DFT results

When the gas-phase dissociative ionization e⁻ + AsMe2 → AsMe + CH3⁺ + 2 e⁻ is calculated with ωB97M-V//ωB97X-D3(BJ) (remark: not checked against measurements), the 0 K thermochemical threshold energy is 12.30 eV.
When the gas-phase dissociative electron attachment e⁻ + ZnEt2(NMe3) → ZnEt(NMe3) + C2H5⁻ is calculated with B2GP-PLYP-D3(BJ)//ωB97X-D3(BJ) (remark: not checked against measurements), the 0 K thermochemical threshold energy is 3.17 eV.
When the gas-phase dissociative electron attachment e⁻ + GeH2(PMe3) → GeH(PMe3) + H⁻ is calculated with CCSD(T)//ωB97X-D3(BJ) (remark: not checked against measurements), the 0 K thermochemical threshold energy is 2.25 eV.
We ran r²SCAN-D4//ωB97X-D3(BJ) on the gas-phase dissociative ionization e⁻ + Si(tBu)F3 → Si(tBu)F2⁺ + F + 2 e⁻ (remark: not checked against measurements) and found that its 0 K thermochemical threshold energy is 14.23 eV.
When the NBr⁺ + Br + 2e⁻ channel in electron ionization of gaseous NBr2 is calculated with ωB97M-V//ωB97X-D3(BJ) (remark: not checked against measurements), the 0 K thermochemical threshold energy is 11.96 eV.
When the gas-phase DEA channel GaH(OH)2 + e⁻ → GaH(OH) + OH⁻ is calculated with CCSD(T)//ωB97X-D3(BJ) (remark: not checked against measurements), the 0 K thermochemical threshold energy is 2.79 eV.
We ran CCSD(T)//ωB97X-D3(BJ) on the gas-phase dissociative ionization e⁻ + In(dmae) → In⁺ + dmae + 2 e⁻ (dmae: 2-dimethylaminoethoxo) (remark: not checked against measurements) and found that its 0 K thermochemical threshold energy is 9.71 eV.
We ran ωB97M-V//ωB97X-D3(BJ) on the TiCl3 + F⁻ channel of DEA to gaseous TiFCl3 (remark: not checked against measurements) and found that its 0 K thermochemical threshold energy is 1.93 eV.
When the CFI2⁺ + Br + 2e⁻ channel in electron ionization of gaseous CFBrI2 is calculated with r²SCAN-D4//ωB97X-D3(BJ), the 0 K thermochemical threshold energy is 9.99 eV.
When the gas-phase dissociative electron attachment e⁻ + RhCp(PF3) → RhCp⁻ + PF3 is calculated with B2GP-PLYP-D3(BJ)//ωB97X-D3(BJ) (remark: not checked against measurements; a ground state's spin is unsure), the 0 K thermochemical threshold energy is 1.67 eV.
We ran ωB97M-V//ωB97X-D3(BJ) on the gas-phase dissociative ionization e⁻ + Me-amd → CH3NCCH3⁺ + NMe + 2 e⁻ (parent molecule: the neutral radical of the N,N'-dimethylacetamidinato ligand) (remark: not checked against measurements) and found that its 0 K thermochemical threshold energy is 8.99 eV.
We ran B2GP-PLYP-D3(BJ)//ωB97X-D3(BJ) on the gas-phase dissociative electron attachment e⁻ + SiMe3(nBu) → SiMe3⁻ + nBu (remark: not checked against measurements) and found that its 0 K thermochemical threshold energy is 2.97 eV.